Crystal	Space group	Functional	Aggregate shear-wave velocity VS [km/s]	ΘD (elastic) [K]
triclinic SnGeSi2O8	P1	SevenNet-0 (machine-learned potential)	2.488	315.5
Ru4Co3NiAl8	I4/mmm	PET-OMat-S (machine-learned potential)	4.018	568.9
Sc3AlGe2Se2	I4/mmm	DFT (r2SCAN)	3.232	390.0
orthorhombic Cu6FeMnSc8	Fmmm	PET-OMat-S (machine-learned potential)	2.560	332.1
Zn2ZrTi2SnO10	Cm	rigid-ion Morse (force field)	3.845	551.6
orthorhombic PbSnPd4	Pmn21	PET-MAD-S 1.6 (machine-learned potential)	1.357	176.4
Zr2Ti2Fe2As3	Amm2	DFT (PBEsol)	3.264	440.4
monoclinic PtHfCa4O8	P2/m	MACE-MPA-0 (machine-learned potential)	3.145	442.5